Computed values

* RhLaGe [P-6m2]: PBEsol orientationally averaged ρλ figure of merit 12.45 10⁻¹⁶ Ω m², (ρλ)_ab 13.30 10⁻¹⁶ Ω m², ρλ along the c-axis 11.04 10⁻¹⁶ Ω m², Poisson's ratio (Voigt–Reuss–Hill average) 0.443
* CuBa2Si [R3m]: PBEsol orientationally averaged ρλ figure of merit 23.52 10⁻¹⁶ Ω m², (ρλ)_ab 21.75 10⁻¹⁶ Ω m², ρλ along the c-axis 28.09 10⁻¹⁶ Ω m², Poisson's ratio (Voigt–Reuss–Hill average) 0.310
* InVZr2 [P4/mmm]: PBEsol orientationally averaged ρλ figure of merit 11.40 10⁻¹⁶ Ω m², (ρλ)_ab 8.486 10⁻¹⁶ Ω m², ρλ along the c-axis 36.33 10⁻¹⁶ Ω m², Poisson's ratio (Voigt–Reuss–Hill average) 0.354, longitudinal wave velocity of the polycrystalline aggregate 4.689 km s⁻¹, polycrystalline shear wave velocity 2.228 km s⁻¹
* ScAu2Zn [P4/mmm]: PBEsol orientationally averaged ρλ figure of merit 10.50 10⁻¹⁶ Ω m², (ρλ)_ab 10.61 10⁻¹⁶ Ω m², ρλ along the c-axis 10.29 10⁻¹⁶ Ω m², Poisson's ratio (Voigt–Reuss–Hill average) 0.382, longitudinal wave velocity of the polycrystalline aggregate 3.690 km s⁻¹, polycrystalline shear wave velocity 1.613 km s⁻¹